Calculated properties

formula  case  functional  remark  Al–Se bond length for Al in 4-fold coordination [Å]  min. Al-Te bond length (Al CN 4) [Å]  maximum Al–Te bond length for Al with coordination number 4 [Å]
monolayer of Al2SeTe2 adopting the α-In2Se3 structure, layer sequence Te–Al–Se–Al–Te from top to bottom  saddle point of whole-cell coherent switching, frozen lattice  r2SCAN+rVV10  not checked against measurements  2.32  2.64  2.66